Measurements on unstrained SrO (Fm-3m) find a band gap of 5.8 eV. When strontium oxide (SrO) (space group P4_2/mnm, No. 136) (fixed BaO cell) is calculated with DD-RSH-CAM+SOC, the theoretical E_gap is 5.12 eV.

When CGaV2 MAX phase ((0001) biaxial strain, ε_∥ = +3%, ε_⊥ = 0) is calculated with DFT (PBEsol) (remark: without LO-TO splitting), the maximum zone-center phonon frequency (no LO-TO splitting) is 680 1/cm.

When α-SnS (space group Pnma) (-1.2% biaxial strain in the (010) plane) is calculated with DFT (PBEsol) (remark: doubtful: it relaxed to a cell whose proportions differ from the given one's by over 8%), the E(ε) − E(0) is 1.679 meV atom⁻¹ and the mean in-plane normal stress in the tension-positive convention is -0.841 GPa.

We ran HISS on the Ag-Cu-Sn compound Ag2Cu2Sn (space group I4mm, No. 107) and found that its theoretical E_gap is 0.00 eV.